DFT results

transition-state theory on r2SCAN+rVV10 gives bis(cyclopentadienyl)cobalt adsorbed on a full inhibitor layer of acetic acid (bound by AcOH → C2H3O2* + ½ H2; 6.7 per nm²) on clean Cu(111) surface (1.48 nm² supercell, gas pressure 10 Pa) (remark: not checked against measurements; with estimated vibrations) a log10 of the equilibrium fractional coverage by the intact molecule at 250 °C, ignoring reactions of -9.1.

HISS predicts that a Si dangling bond (backed by three Si, a centre of the Pb family) with added H near the interface of Si4O5N2/Si(001) interface (0.9 Å from interface 1 on the Si side) (remark: one site in one model; shallow levels aren't counted; a lower structure may be missing) has a stable defect charge state q from VBM to CBM of Si of 0.00 e.